Calculated properties

Crystal, Symmetry, Case, Functional, Remark, Result
gaseous ZrPhCl3, -, name: trichloro(phenyl)zirconium, r2SCAN-D4//ωB97X-D3(BJ), not checked against measurements, first vertical ionization energy 9.31 eV; adiabatic ionisation energy 8.65 eV; vertical electron affinity EA_v 1.11 eV; AEA 1.39 eV; anion vertical detachment energy 1.78 eV
the gas-phase reaction AsH2(NiPr2) → AsH + HNiPr2, -, -, ωB97M(2)//PBE0-D3(BJ), not checked against measurements, reaction enthalpy at 298 K 118.0 kJ mol⁻¹
splitting of adsorbed CO into C and O adatoms on Co/Si-terminated CoSi(100), -, -, harmonic transition-state theory on optB88-vdW//rev-vdW-DF2, the same calculation in rev-vdW-DF2 missed its lab check on barriers, base-10 logarithm of the forward reaction rate constant in s⁻¹ at 200 °C -17.1; base-10 logarithm of the forward reaction rate constant in s⁻¹ at 300 °C -12.0; base-10 logarithm of the forward reaction rate constant in s⁻¹ at 400 °C -8.5; log₁₀ of the surface reaction probability per collision from the gas phase at 300 °C -10.4
anatase-type TiO2, -, "(001)-oriented film under +1% biaxial strain, space group I41/amd, axes of the ideal anatase cell with a ≤ b, single domain, 0 K, constant strain", r2SCAN+rVV10 with PBEsol's Born charges and ε∞, this method missed its lab check, avg. static dielectric constant κ 59.2; through-thickness static relative permittivity 27.3; static dielectric constant along a 75.1; static permittivity εb 75.1; static k value in the c direction 27.3
"initially bare monoclinic HfO2(-111), after adsorbing 6.9 HBr per nm²", -, 1.31 nm² cell, r2SCAN+rVV10, "a rebuilt layer, which a real surface needn't reach; from a provisional projection", "average Hf-O back-bond ICOHP before surface modification (bonds that stay intact, surface Hf that receives 1 added Br) -4.30 eV; final-state average ICOHP of the unbroken back bonds to O of surface Hf atoms having 1 added Br neighbours -4.49 eV"
pristine NiAl (110) facet, -, "surface Ni atom (bonded to 6 Al and 4 Ni, and to Se of the adsorbate; level with the adsorbate-free surface's top heavy atom) beside intact adsorbed H2Se, areal coverage of 1.08 per square nanometer", RPBE ΔSCF on r2SCAN+rVV10 geometries, "its lab check passed, but had no case like this; at best metastable, as a reacted form is lower", "binding energy of the Ni 2p3/2 photoemission line (zero at the Fermi level, calibrated using one measured line) 852.73 eV; Ni 2p3/2 CLS relative to the substrate component -0.14 eV"
N(CH3)2(a) + NH3(a) → HN(CH3)2(a) + NH2(a) on a Mo(111) surface, -, -, harmonic transition-state theory on optB88-vdW//rev-vdW-DF2, the same calculation in rev-vdW-DF2 missed its lab check on barriers, "log10 of the forward rate coefficient in s⁻¹ per surface site at 200 °C, for unit coverages of the reactants 6.3; log10 of the forward rate coefficient in s⁻¹ per surface site at 300 °C, for unit coverages of the reactants 7.4; log10 of the forward rate coefficient in s⁻¹ per surface site at 400 °C, for unit coverages of the reactants 8.1; 300 °C reverse rate constant per site at unit coverages, log10(k/s⁻¹) 7.2"
amorphous In-Ga-Zn-O (In:Ga:Zn = 2:1:2), -, "Zn atom (bonded to 4 O; 2.45 Å from the defect) at interstitial H (charge +1; as a hydroxyl; nearest metals Zn at 2.4 Å, Zn at 2.5 Å, In at 2.8 Å, Ga at 3.0 Å and In at 3.1 Å)", LAK on r2SCAN geometries, such values missed their lab check; a learned potential made the glass, ⁶⁷Zn C_Q 16.3 MHz
cubic IrAl, Pm-3m, "random distribution of Al on the Ir sublattice, 11.8 defects per 100 lattice sites, i.e. 24% of the Ir sublattice, static lattice, directionally averaged", LDA + Kubo-Greenwood on PBEsol geometries, "not checked against measurements; spin-orbit coupling, which is left out, would probably raise it; a cell changed shape, which a film might not allow", residual (zero-temperature) resistivity 90.4 uOhm cm; residual resistivity per unit defect concentration 7.7 μΩ cm per % of sites
gas-phase reaction Mo(CH2CHCH2)4 → MoH(CH2CHCH2)3 + CH2CCH2, -, -, ωB97M-V//PBE0-D3(BJ), not checked against measurements, reaction enthalpy at 298 K 195.1 kJ mol⁻¹
"chlorine-terminated Si(001)-2×1 surface, in-plane strain −3.0% (positive = tensile)", -, "reaction GeH4(g) + Cl* → H* + GeH3Cl(g) (exchange with a surface group; the two bonds swap partners) at a surface Si atom, 2.22 nm² surface cell", RPBE//r2SCAN+rVV10, not checked against measurements, "E_ads before reaction (negative = bound) 0.07 eV; overall reaction energy, from separated reactants to separated products -0.05 eV; reaction energy from separated reactants to adsorbed products, before desorption 1.25 eV"
H-terminated 4H-SiC(0001) (one H per surface Si atom), -, "etch step (*C)SiH3 + H(g) → *C• + SiH4(g) (H• breaking the last Si-C back bond, from the Si side; once the site has reacted with 2 H2), 0.98 nm² surface cell", r2SCAN+rVV10, this method missed its lab check on barriers; a lower path may exist; on the hexagonally stacked one of this polytype's two terraces; other bonds change too; semilocal DFT tends to lower or remove radicals' barriers, "E_act (adsorbed reactants → TS) 0.09 eV; E(TS) − E(separated reactants) 0.01 eV; overall activation energy (maximum energy rise from any state to any later state, desorption included) 0.26 eV"
the reaction Ir(acac)(CO)* → Ir(acac)* + CO* on Ir(111), -, acac: acetylacetonate, r2SCAN+rVV10//rev-vdW-DF2, the same calculation in rev-vdW-DF2 missed its lab check, "ETS − EIS, with the adsorbed reactant as initial state 0.22 eV"
"aqueous cleavage of the Si-N bond of SiF-NH at a corner of the cage Si4(NH)6, whose other corners bear H (a cluster model of silicon nitride) by water", -, "extra explicit H2O: 3, medium: pure water, mechanism: associative", r2SCAN-D4/SMD//B3LYP-D4, this method missed its lab check, "ΔG of the reactant complex vs. separated reactants (25 °C) 10.4 kJ mol⁻¹; ΔG_TS1 vs. isolated reactants (Si–O bond making plus 3 H transfers, T = 25 °C) 61.5 kJ mol⁻¹; ΔG of the first intermediate (adduct) vs. separated reactants at 25 °C -35.2 kJ mol⁻¹; Gibbs free energy of the second intermediate (adduct) relative to the separated reactants at 25 °C -34.2 kJ mol⁻¹; Gibbs energy at 25 °C of the second transition state, where the silicon–nitrogen bond breaks, referenced to infinitely separated reactants -30.4 kJ mol⁻¹; free energy of the product complex with respect to the isolated reactants at 25 °C -110.7 kJ mol⁻¹"
gaseous Sn(CH3)Cl, -, -, ωB97X-D3(BJ), -, electric dipole moment 2.99 D
β-trisilicon tetranitride, P63/m, "antimony at the nitrogen position, charge -1, spin 1/2, on the N site with 3 Si at a mean 1.74 Å, about Cs symmetry, nucleus: Sb with 3 Si at 2.36 to 2.39 Å, part of the defect, 2.36 Å from the atom with the most spin", HSE06 hybrid DFT, this charge is never the stable one; the isotropic part lacks core polarization, principal component of the ¹²¹Sb hyperfine A tensor with the lowest absolute value -27.0 MHz; antimony-121 hyperfine interaction tensor eigenvalue of second-largest magnitude -28.1 MHz; antimony-121 hyperfine interaction principal value of greatest magnitude -36.8 MHz